splitting of CHCHCCO* into co-products CHCHC* and CO* on the (111) face of iridium by RPBE//rev-vdW-DF2 => activation barrier from the adsorbed reactant 0.29 eV
amorphous InGaZnO4, In atom (bonded to 6 O; 3.66 Å from the defect) at interstitial H (charge +1; as a hydroxyl; nearest metals Ga at 2.4 Å, In at 2.5 Å, In at 2.7 Å, In at 2.9 Å and In at 3.0 Å) by r²SCAN (remark: not checked against measurements; a learned potential made the glass; without the cell's charged background, about 0.2 eV higher per unit of positive charge; with the core hole its sign may differ) => initial-state In 1s binding-energy shift (relative to its element's mean in the defect-free film) 0.22 eV, initial-state In 1s binding-energy shift (relative to the same atom without the defect) 0.21 eV